Computed values

At the PBEsol on r2SCAN geometries level, Al on Zr's site (3.1 Å into the orthorhombic Hf0.5Zr0.5O2 from the electrode's outer plane that the polarization points away from; nearest its centre are Al at 0.0 Å, O at 1.8 Å and O at 1.8 Å) in a stack of TiN(111)/o-Hf$_{0.5}$Zr$_{0.5}$O$_{2}$/TiN(111) heterostructure with extra O at an areal density of 5.6 nm⁻² (remark: atoms' shifts narrowly missed their lab check; one small model of the interface; the oxide has a head-to-head domain wall) shows a defect-induced initial-state O 1s binding-energy shift for one atom 3.5 Å from the defect center (higher-valued of 2 site types at that distance) of -0.01 eV, an initial-state Hf 4f BE with the defect minus that without it, for one atom 3.5 Å from the defect center of 0.00 eV and an initial-state Zr 3d BE with the defect minus that without it, for one atom 3.6 Å from the defect center of 0.01 eV.

At the DD-r2SCAN level, Ti on the Zr site complexed with F on the O site in monoclinic zirconia (energetically preferred configuration in each charge state) (remark: the supercell may bias an open shell's anisotropy; not checked against measurements) shows a dΔE_f/dε for (001) in-plane biaxial strain (positive in tension), q = -1, ε$_{F}$ = 0 at the VBM of -55 meV/% and a strain sensitivity of the charged-state formation energy at the VBM, q = -1, uniaxial tensile stress along [100], signed per unit tensile strain of -55 meV/%.

According to HSE06-D3(BJ), the band of the O-H stretch of weakly hydrogen-bonded OH bonded to Si (one mode per cell) at the reacting site before the step O-HfBr3* + H2S → O-HfBr2(SH)* + HBr (earlier: HfBr4 binds at O-H and loses Br as HBr) on hydroxylated (101) face of α-cristobalite SiO$_{2}$ with 4.9 OH nm⁻² present as single silanols (cell covering 1.6 square nanometres) (remark: such values missed their lab check in r2SCAN+rVV10) has a harmonic frequency ω of 3690 cm-1.

According to r2SCAN+rVV10, a substrate-free Hf$_{0.5}$Zr$_{0.5}$O$_{2}$ film 6 cation layers thick, cut parallel to the (010) plane of the antipolar Pbca crystal (orientation given for a 10.0 Å × 5.2 Å × 5.1 Å cell, alternating hafnium and zirconium planes, biaxial strain ε = +3%, bare surfaces) (remark: this method missed its lab check; it may have no barrier to the lower form; only metastable) has an interlayer relaxation between cation layers 1 and 2 relative to the bulk (numbered from the surface with the higher vacuum level) of -1.1 %, an interlayer relaxation between cation layers 2 and 3 relative to the bulk (numbered from the surface with the higher vacuum level) of 3.2 %, an interlayer relaxation between cation layers 3 and 4 relative to the bulk (numbered from the surface with the higher vacuum level) of -0.5 % and an interlayer relaxation between cation layers 4 and 5 relative to the bulk (numbered from the surface with the higher vacuum level) of 3.6 %.

According to HSE06 (partly with r2SCAN force constants) + T-matrix and Boltzmann transport, Ga on the Zn site in ZnSe (zinc selenide) (charge +1, defect conc. 1E20 cm-3, w/o free-carrier scattering) (remark: the same calculation in r2SCAN missed its lab check on dopants that give free carriers) has an avg. phonon-defect scattering rate (ΔM only, f = 0.5 THz) of 8.5e-05 ns⁻¹, an avg. phonon-defect scattering rate (ΔM only, f = 1 THz) of 0.0020 ns⁻¹, an avg. phonon-defect scattering rate (ΔM only, f = 1.5 THz) of 0.021 ns⁻¹, an avg. phonon-defect scattering rate (ΔM only, f = 2 THz) of 0.17 ns⁻¹ and an avg. phonon-defect scattering rate (ΔM only, f = 3 THz) of 0.25 ns⁻¹.

According to r2SCAN+rVV10//rev-vdW-DF2, the reaction 8 ZrCpCl3(g) + SiCl4(g) + 20/3 H2(g) → ZrSi(s) + 7 ZrCl4(g) + 20/3 C2H4(g) + 40/3 C2H2(g) (remark: this method missed its lab check, putting depositions too far uphill) has an electronic energy of reaction of 37.22 eV, a thermodynamic driving force as ΔG of reaction at 200 °C, each gas at 1 bar of 26.51 eV, a thermodynamic driving force as ΔG of reaction at 300 °C, each gas at 1 bar of 24.39 eV and a thermodynamic driving force as ΔG of reaction at 400 °C, each gas at 1 bar of 22.27 eV.

At the r2SCAN level, an In atom (bonded to 6 O; 3.55 Å from the defect) at an O vacancy holding two H (charge 0; as two H on metals; the missing O was bonded to 2 In and 2 Ga; nearest metals Ga at 2.0 Å, Ga at 2.0 Å, In at 2.6 Å, In at 2.6 Å and Ga at 3.5 Å) in amorphous In-Ga oxide (In:Ga = 2:1) (remark: such values missed their lab check, which had only other elements; a learned potential made the glass) shows a ¹¹⁵In quadrupolar coupling constant C_Q of 370 MHz and a quadrupolar asymmetry parameter η$_{Q}$ of 0.79.

At the r2SCAN level, a Ga atom (bonded to 5 O; 3.03 Å from the defect) at interstitial H (charge -1; as a hydroxyl; nearest metals Ga at 2.4 Å, Ga at 2.6 Å, Ga at 3.0 Å, Ga at 3.4 Å and Ga at 3.4 Å) in am-Ga$_{2}$O$_{3}$ (remark: such values missed their lab check; a learned potential made the glass; metals trap two of the electrons; includes a lasting rearrangement of the glass) shows a ⁷¹Ga quadrupole coupling C_Q (eQV_zz/h) of -17.0 MHz and a quadrupolar asymmetry parameter η$_{Q}$ of 0.66.

At the r2SCAN+rVV10 level, the etch step (*Ge)(*Si)(*SiH)Ge(OH) + H2O(g) + H2O(g) → (*Ge)(*Si)Ge(OH)2 + *SiH2 + H2O(g) (H2O breaking the Ge-Si dimer bond, with a second H2O as the proton's relay) on Si0.5Ge0.5(100)-(2×1), with one H on each dimer atom (at the Ge that starts bonded to O at 1.81, Si at 2.40, Si at 2.48 and Ge at 2.45 Å, whose 2.48 Å bond breaks, 1.22 nm² cell) (remark: one random arrangement of the alloy) shows a ΔZPE for co-adsorption of both molecules prior to reaction of 0.20 eV and a ZPE(separated products) − ZPE(separated reactants) of 0.00 eV.

At the rev-vdW-DF2 level, one Y atom adsorbed on θ-TaN(0001) with NH occupying every site of the next N layer (remark: the same calculation in r2SCAN+rVV10 missed its lab check on metal adatoms; it has partly or wholly broken a bond of the surface; an idealized termination) shows an E$_{b}$ of the adatom relative to the free atom (negative = bound) of -5.548 eV.

According to PBEsol, the band of the C-N stretch of N bonded to C and Mo (mixed with the rock of CH3 bonded to C; skeletal bend at C bonded to three C and N; the lower in wavenumber of 2 such; one mode per cell) at the reacting site after the step N-H* + Mo(NtBu)2(NMe2)2 → N-Mo(NtBu)2(NMe2)* + HNMe2 on β-Si$_{3}$N$_{4}$(0001) surface terminated with 6.0 NH$_{2}$ and 6.0 NH per nm² (cell covering 1.5 square nanometres) (remark: not checked against measurements; the product may have lower forms; rough, from few k-points) has an in-plane infrared intensity I$_{x}$ + I$_{y}$ per cell of 260 km/mol.

At the r2SCAN level, V_O + N near the interface of a-La$_{2}$O$_{3}$ on a-SiO$_{2}$ (0.5 Å deep in a-La$_{2}$O$_{3}$, measured from interface 1) (remark: one site in one model; not checked against measurements) shows a ΔE of the passivation reaction with N$_{2}$ molecules as reference, E$_{F}$ = midgap of a-La$_{2}$O$_{3}$ (ΔE < 0 exothermic) of -1.12 eV and a reaction energy of passivation by NH$_{3}$ with release of 3/2 H$_{2}$, Fermi level at midgap of amorphous La$_{2}$O$_{3}$ (negative = exothermic) of -0.13 eV.

At the ωB97M-V//ωB97X-D3(BJ) level, the vapor-phase conversion of Hf(C$_{2}$H$_{5}$)$_{2}$F$_{2}$ and Zn(C$_{2}$H$_{5}$)$_{2}$ into Hf(C$_{2}$H$_{5}$)$_{3}$F and Zn(C$_{2}$H$_{5}$)F by exchange of ligands (remark: not checked against measurements) shows a Δ$_{r}$H(298 K) of 121.9 kJ/mol, a reaction Gibbs free energy (T = 100 °C, p = 1 bar) of 126.9 kJ/mol, a reaction Gibbs free energy (T = 200 °C, p = 1 bar) of 127.8 kJ/mol, a reaction Gibbs free energy (T = 300 °C, p = 1 bar) of 128.7 kJ/mol and a reaction Gibbs free energy (T = 400 °C, p = 1 bar) of 129.4 kJ/mol.

According to r2SCAN+rVV10 on r2SCAN geometries, one impact of a neutral 25 eV H atom on 1L-WS$_{2}$ (normal incidence, impact parameter 0.49 Å to a topmost S and 1.42 Å to W at 1.6 Å below the top, T = 0 K, at maximum force on the projectile) (remark: not checked against measurements; the pseudopotentials make the closest collision's repulsion too low; one trajectory, not a mean) has a potential energy with respect to the substrate at rest and the projectile at infinite separation of 23.13 eV.

According to HSE06, interstitial H complexed with Zr on the Y site in cubic yttrium oxide (charge -1, spin 1/2, on the Y site with 6 O at a mean 2.28 Å, about C1 symmetry, nucleus: Zr with 6 O at 2.15 to 2.26 Å, part of the defect and with the most spin) has an atomic spin population (Voronoi partitioning) of 0.429 electrons, a s-projected spin magnetization within the atom's PAW sphere of 0.041 electrons, a local p-channel spin population (PAW-sphere projection) of 0.001 electrons, a d-orbital spin population in the atom's PAW sphere of 0.252 electrons and a f component of the site's PAW-sphere spin magnetisation of 0.001 electrons.

At the HISS level, vanadium on the Al site in rhombohedral lanthanum aluminate (overall spin moment 1 μB when the defect charge is +1, 2 μB when it is 0) (remark: the carrier changes its orbital on the way; such barriers missed their lab check, and real ones can be far lower) shows a ΔE$_{b}$ for e⁻ capture (Marcus), initial charge state +1 of 1.00 eV and a Marcus activation energy for hole capture by the defect in charge state 0 of 0.69 eV.